DFT results

Within r2SCAN + Boltzmann transport with a constant mean free path, Ti2Ni-type Hf2Co (r2SCAN structure) (remark: not checked against measurements) is found to have an orbital MR (B ⊥ I, Bλ = 100 T nm, three-axis average) of 2.2 %, an orbital MR (B ⊥ I, Bλ = 1000 T nm, three-axis average) of 50 %, an ordinary (orbital) longitudinal magnetoresistance averaged over three axes at a field–mean-free-path product of 100 T nm of 0.38 % and an ordinary (orbital) longitudinal magnetoresistance averaged over three axes at a field–mean-free-path product of 1000 T nm of 3.8 %.

Within PBEsol + Boltzmann transport with a constant mean free path, Mg1 Pd2 (Pnma) (r2SCAN structure, axes b < a < c) (remark: not checked against measurements) is found to have an orbital MR (B ⊥ I, Bλ = 100 T nm, three-axis average) of 2.4 %, an orbital MR (B ⊥ I, Bλ = 1000 T nm, three-axis average) of 51 %, an ordinary (orbital) longitudinal magnetoresistance averaged over three axes at a field–mean-free-path product of 100 T nm of 0.99 % and an ordinary (orbital) longitudinal magnetoresistance averaged over three axes at a field–mean-free-path product of 1000 T nm of 14 %.